Calculated properties

* Cl adatom on Ru(0001) precovered with 7.9 Cl atoms per nm², 1.02 nm² cell: rev-vdW-DF2 shortest Cl–Ru bond length between adsorbate and surface 2.50 Å